- chlorine-passivated silicon (001) 2×1 surface at +3.0% strain parallel to the surface, reaction GeH4(g) + Cl* → H* + GeH3Cl(g) (exchange with a surface group; the two bonds swap partners) at a surface Si atom, 2.51 nm² surface cell: ωB97M-V//r2SCAN+rVV10 with a CCSD(T) cluster correction (remark: not checked against measurements) adsorption energy before reaction (negative if bound) -0.14 eV, E_rxn (separated products vs. separated reactants) 0.26 eV, E_rxn with the gaseous product still adsorbed, relative to the separated reactants -0.05 eV, E_des of the gaseous product 0.30 eV